Computed values

According to PET-OMAD-S (machine-learned potential), CsKAgBiI5Br (Imm2) (remark: doubtful: the cell and its end members may not have kept one structure) has an energy of mixing from CsKAgBiBr6 and CsKAgBiI6 in the F-43m structure of -0.076 meV/atom.
According to PBEsol+D3, CsKAgBiI2Br4 (I-4m2) (remark: doubtful: it includes the strain energy of another functional's geometry) has an energy of mixing from CsKAgBiBr6 and CsKAgBiI6 in the F-43m structure of 9.525 meV/atom.